DFT-PBEsol gives ordered In0.2Al0.8P (R3m) an average electron effective mass of 0.33 mₑ. PET-OMat-S (machine-learned potential) predicts that InGa5As5Sb (P3m1) has a lowest optical phonon frequency at Γ (imaginary shown as negative) of 30.59 cm^-1.